Compound	Space group	Case	measured	Functional	Remark	Result
manganese molybdenum phosphide (MnMoP2)	P63/mmc	-	-	r2SCAN	-	bulk modulus B 150 GPa
gold germanide (AuGe4)	Ccce	under biaxial strain of -1.2% in the (010) plane	-	PBEsol	-	DOS near EF (about ±0.2 eV) 0.392 states/eV per atom; ΔE vs. the undeformed cell 2.386 meV atom⁻¹; average in-plane stress (σxx + σyy)/2 (tensile > 0) -1.510 GPa
niobium tantalum vanadium germanide (Nb2TaVGe2)	Immm	-	-	r2SCAN	-	crystal density 9.601 g/cm³; average nearest-neighbor distance ⟨dNN⟩ 2.632 angstrom; unit-cell edge length a 3.526 angstrom; lattice constant b 3.883 angstrom; unit-cell parameter c 14.22 angstrom; average distance from the Nb site to its 5 nearest neighbors 2.686 angstrom
C10H24Cu2N4O8	P-1	under an applied pressure of 4 GPa	-	r2SCAN+D3(BJ)+SOC	not the ground state	net magnetic moment μ 0.04 Bohr magnetons per atom
PbSiC2	Pmm2	-	-	r2SCAN+rVV10	-	formation energy from the elements 0.87 eV atom⁻¹
Ta4RhNi	I422	-	-	r2SCAN	-	frequency of the lowest Γ-point optical mode (negative values denote imaginary frequencies) 85.54 cm-1
Ba2N6BrCl	Pm	-	-	vdW-DF2	-	calculated direct gap Eg,dir 4.310 eV
AgBC4N4	P-43m	+0.8% axial strain in the [001] direction	-	DD-r2SCANH	-	calculated band gap Eg 8.50 eV
V3IrGaTe8	R3m	-	-	r2SCAN	-	DOS near EF (about ±0.4 eV) 0.575 states/eV per atom; spin polarisation in the vicinity of the Fermi level 22.57 %; maximum local spin moment 1.286 Bohr magnetons
C10H2CuF12O4	P-1	under an applied pressure of 4 GPa	-	DD-r2SCANH	-	calculated band gap Eg 5.48 eV
KAgTlAlS4	I-4	-	-	PBEsol	-	calculated band gap Eg 1.01 eV
zirconium nickel silicide (ZrNiSi)	P63mc	-	-	r2SCAN	-	formation energy from the elements -0.90 eV atom⁻¹
HfAgZn2	Fm-3m	on the lattice of LaAgZn2	-	r2SCAN	-	calculated band gap Eg 0.00 eV
Ti3S4SeTe	P3m1	-	-	r2SCAN-L	-	calculated band gap Eg 0.00 eV
cobalt platinum selenide (CoPtSe4)	P2/m	-	-	HSE06	-	calculated band gap Eg 0.00 eV
TaTi	P4/nmm	+3% biaxial strain in the (100) plane, other dimensions held	-	EAM (force field)	-	ΔE vs. the undeformed cell 28.05 meV atom⁻¹; average in-plane stress (σxx + σyy)/2 (tensile > 0) 7.886 GPa
BiAs7O12	P1	-	-	rev-vdW-DF2	-	mean atomic volume 15.1 Å^3/atom
HgCdSeTe	Pmn21	-	-	HSE06	-	calculated band gap Eg 0.43 eV
TiMoS2Se2	P3m1	+3% uniaxial strain along [11-20], other dimensions held	-	r2SCAN+D3(BJ)	-	DOS near EF (about ±0.2 eV) 0.280 states/eV per atom; ΔE vs. the undeformed cell 9.256 meV atom⁻¹; stress along the uniaxial loading direction (positive for tension) 4.764 GPa
calcium bismuth titanium oxide (CaBi2TiO6)	R3	under an applied pressure of 8 GPa	-	PBEsol	-	median optical excitation energy 5.744 eV
rhodium nitride (RhN2)	Pnnm	+0.8% axial strain in the [010] direction	-	PET-OMat-S (machine-learned potential)	-	mean atomic volume 9.4 Å^3/atom
Nb-Pt-Sn compound NbPt6Sn	P4/mmm	-	-	PBEsol	-	calculated band gap Eg 0.00 eV
Ag3Cd2AsO6	C2/m	under +2.4% shear between [010] and [100]	-	HSE06	-	calculated band gap Eg 1.37 eV
RbScHf2O6	P4/mmm	on the lattice of RbAlHf2O6	-	r2SCAN	-	calculated direct gap Eg,dir 2.006 eV
Hf-Pt-Cu-In compound HfPtCuIn	P4/nmm	-	-	PBEsol	-	mean atomic volume 17.4 Å^3/atom
yttrium oxide (YO2)	Fm-3m	-	-	LDA	-	DOS near EF (about ±0.2 eV) 1.485 states/eV per atom; average vF 2.182 10⁵ m/s
Co-Ni-Cu compound Co3NiCu2	P4mm	-	-	r2SCAN-L	-	net magnetic moment μ 0.95 Bohr magnetons per atom
Zr-Ir-Co compound Zr6IrCo	I4/mmm	-	-	MACE-MPA-0 (machine-learned potential)	without LO-TO splitting	maximum zone-center phonon frequency (no LO-TO splitting) 173 cm-1
lithium lanthanum arsenide (Li3LaAs2)	P-3m1	-	-	PBEsol	-	median optical excitation energy 2.721 eV
Cd4La3YPd8	R-3m	-	-	r2SCAN	-	mean atomic volume 21.6 Å^3/atom
moganite (SiO2)	C2/c	+1.5% uniaxial strain along [100]	SiO2 (amorphous): electron mass 0.5 m_e (film, tunnelling effective mass, thermally grown thin oxide, Fowler-Nordheim tunnelling)	r2SCAN	-	electron band mass 0.50 mₑ
Ti-Pd compound Ti3Pd5	P4/mmm	under uniaxial strain of +2.4% in the [100] direction, other dimensions fixed	-	HSE03	-	calculated band gap Eg 0.00 eV